| Compound | Symmetry | Case | Theory | Distance from the Re atom to its nearest neighbour, O (charge +4) [Å] | Displacement of the Re atom from the lattice site (charge +4) [Å] | Distance from the Re atom to its nearest neighbour, O (charge +3) [Å] | Displacement of the Re atom from the lattice site (charge +3) [Å] | Distance from the Re atom to its nearest neighbour, O (charge +2) [Å] | Displacement of the Re atom from the lattice site (charge +2) [Å] |
|---|---|---|---|---|---|---|---|---|---|
| orthorhombic MgZnO2 | Pmc21 | Re incorporated on the Zn sublattice (ReZn), atomically ordered alloy | HSE06 | 1.77 | 0.27 | 1.84 | 0.30 | 1.89 | 0.36 |